Calculated properties

orthorhombic TiSnTe3 in Pnma was studied in r2SCAN+rVV10, where its 3d-projected local density of states at the Fermi level per eV per titanium atom equals 0.27, its 5s-projected local density of states at the Fermi level per eV per tin atom equals 0.016, its 5p-projected local density of states at the Fermi level per eV per tin atom equals 0.024, its 5s-projected local density of states at the Fermi level per eV per tellurium atom equals 0.003 and its 5p-projected local density of states at the Fermi level per eV per tellurium atom equals 0.071.

Within r²SCAN, Zr6RhN in P-1 is found to have a 4d-projected local density of states at the Fermi level per eV per zirconium atom of 0.71, a 4d-projected local density of states at the Fermi level per eV per rhodium atom of 0.42 and a 2p-projected local density of states at the Fermi level per eV per nitrogen atom of 0.041.

Within r²SCAN, tetragonal Y5Ni2Ga in I4/mcm is found to have a 4d-projected local density of states at the Fermi level per eV per yttrium atom of 1.03, a 3d-projected local density of states at the Fermi level per eV per nickel atom of 0.29, a 4s-projected local density of states at the Fermi level per eV per gallium atom of 0.026 and a 4p-projected local density of states at the Fermi level per eV per gallium atom of 0.65.

Within r²SCAN, tetragonal VGaAl in I4/mmm is found to have a 3d-projected local density of states at the Fermi level per eV per vanadium atom of 0.74, a 4s-projected local density of states at the Fermi level per eV per gallium atom of 0.019, a 4p-projected local density of states at the Fermi level per eV per gallium atom of 0.14 and a 3p-projected local density of states at the Fermi level per eV per aluminum atom of 0.11.

Within r²SCAN, cubic LaNi4Au in F-43m is found to have a 5d-projected local density of states at the Fermi level per eV per lanthanum atom of 0.37, a 4f-projected local density of states at the Fermi level per eV per lanthanum atom of 0.061, a 3d-projected local density of states at the Fermi level per eV per nickel atom of 0.90 and a 5d-projected local density of states at the Fermi level per eV per gold atom of 0.061.

Within r²SCAN, cubic EuPd3S4 in Pm-3n is found to have a 5d-projected local density of states at the Fermi level per eV per europium atom of 0.039, a 4f-projected local density of states at the Fermi level per eV per europium atom of 3.04, a 4d-projected local density of states at the Fermi level per eV per palladium atom of 0.26 and a 3p-projected local density of states at the Fermi level per eV per sulfur atom of 0.25.

Within r²SCAN, orthorhombic TiNb5Rh6 in Immm is found to have a 3d-projected local density of states at the Fermi level per eV per titanium atom of 0.32, a 4d-projected local density of states at the Fermi level per eV per niobium atom of 0.88 and a 4d-projected local density of states at the Fermi level per eV per rhodium atom of 0.50.

La2PtGa3 in Fmmm was studied in r²SCAN, where its 5d-projected local density of states at the Fermi level per eV per lanthanum atom equals 1.02, its 4f-projected local density of states at the Fermi level per eV per lanthanum atom equals 0.12, its 5d-projected local density of states at the Fermi level per eV per platinum atom equals 0.37, its 4s-projected local density of states at the Fermi level per eV per gallium atom equals 0.024 and its 4p-projected local density of states at the Fermi level per eV per gallium atom equals 0.66.